{"compound": "restructured C54 TiSi2(001) with 3.8 Br nm⁻² adsorbed on the initially bare surface", "system": "reaction HBr(g) → Br(surface) + 1/2 H2(g), 1.57 nm² slab cell", "method": "rev-vdW-DF2//r2SCAN+rVV10", "remark": "not checked against measurements; a rebuilt layer, which a real surface needn't reach", "mean energy of reaction for building up this coverage from zero [eV]": -1.92}
{"compound": "initially bare GaAs(110), after adsorbing 0.7 O per nm²", "system": "reaction 1/2 O2(g) → O(surface), 1.35 nm² cell", "method": "RPBE//r2SCAN+rVV10", "remark": "r2SCAN+rVV10 missed its lab check on metals; a rebuilt layer, which a real surface needn't reach", "mean energy of reaction for building up this coverage from zero [eV]": -1.70}
{"compound": "NbN(100), initially unterminated, after 2.6 N/nm² were exchanged for 3 Cl each", "system": "reaction N(surface) + 3 HCl(g) → 3 Cl(surface) + NH3(g), 0.78 nm² slab cell", "method": "rev-vdW-DF2//r2SCAN+rVV10", "remark": "not checked against measurements", "mean energy of reaction for building up this coverage from zero [eV]": -3.19, "average reaction energy from 1.3 per nm² to this coverage [eV]": -2.88}
{"compound": "initially bare hexagonal La2O3(0001), after replacing 5.8 O per nm² by 2 Cl each", "system": "reaction O(surface) + 2 HCl(g) → 2 Cl(surface) + H2O(g), 1.20 nm² cell", "method": "rev-vdW-DF2//r2SCAN+rVV10", "remark": "not checked against measurements; a rebuilt layer, which a real surface needn't reach", "mean energy of reaction for building up this coverage from zero [eV]": -2.63, "average reaction energy from 3.3 per nm² to this coverage [eV]": -2.41}